Computed values

With r2SCAN, we obtain for a neutral missing germanium atom in BaAlGe (barium aluminum germanide) [P-6m2] (calculated in a cell of 24 atoms) an average outward displacement of the defect's nearest neighbors of -0.076 Å and a maximum change in position of a host atom of 0.076 Å.
Calculations on a neutral missing hydrogen atom in K2PtH6 (potassium hexahydridoplatinate) [Fm-3m] (calculated in a cell of 36 atoms) with PBE yield an average outward displacement of the defect's nearest neighbors of 0.021 Å and a maximum change in position of a host atom of 0.032 Å.
Calculations on a neutral Al vacancy (site 3 of 3) in D023 ZrAl3 [I4/mmm] (32-atom cell) with PBEsol yield an average outward displacement of the defect's nearest neighbors of -0.016 Å and a maximum change in position of a host atom of 0.058 Å.
With r2SCAN, we obtain for a neutral Sn vacancy (next to 4 Sn) in Sn2GeSi [P3m1] (32-atom cell) an average outward displacement of the defect's nearest neighbors of -0.491 Å and a maximum change in position of a host atom of 0.546 Å.
Calculations on a neutral Zn vacancy (site 4 of 6) in Zn2SSe [P3m1] (48-atom cell) with PBEsol yield an average outward displacement of the defect's nearest neighbors of -0.079 Å and a maximum change in position of a host atom of 0.254 Å.
Calculations on a neutral missing oxygen atom (next to 3 Al and 1 Mg) in MgCdAl4O8 (magnesium cadmium aluminum oxide) [F-43m] (calculated in a cell of 28 atoms) with r2SCAN yield an average outward displacement of the defect's nearest neighbors of -0.015 Å and a maximum change in position of a host atom of 0.115 Å.
Calculations on a neutral missing nickel atom in PdNiAs (palladium nickel arsenide) [P31m] (calculated in a cell of 27 atoms) with PBE yield an average outward displacement of the defect's nearest neighbors of -0.024 Å and a maximum change in position of a host atom of 0.057 Å.
Calculations on a neutral missing phosphorus atom (site 3 of 3) in Ga8P3As3Sb2 [Pm] (calculated in a cell of 32 atoms) with r2SCAN yield an average outward displacement of the defect's nearest neighbors of -0.069 Å and a maximum change in position of a host atom of 0.561 Å.
Calculations on a neutral Au-on-Cl antisite in LiAuAsCl [Pmmn] (32-atom cell) with PBEsol yield an average outward displacement of the defect's nearest neighbors of 0.116 Å and a maximum change in position of a host atom of 0.691 Å.
With r2SCAN, we obtain for a neutral nitrogen-on-carbon antisite in Hf2CN [P4/mmm] (calculated in a cell of 32 atoms) an average outward displacement of the defect's nearest neighbors of 0.025 Å and a maximum change in position of a host atom of 0.032 Å.
Calculations on a neutral aluminum-on-molybdenum antisite in TiMoAlC (titanium molybdenum aluminum carbide) [P-6m2] (calculated in a cell of 32 atoms) with LDA yield an average outward displacement of the defect's nearest neighbors of 0.011 Å and a maximum change in position of a host atom of 0.029 Å.
With PBEsol, we obtain for a neutral tungsten-on-hafnium antisite (site 2 of 2) in Hf2ZrW3N6 (hafnium zirconium tungsten nitride) [P-6] (calculated in a cell of 36 atoms) an average outward displacement of the defect's nearest neighbors of -0.046 Å and a maximum change in position of a host atom of 0.071 Å.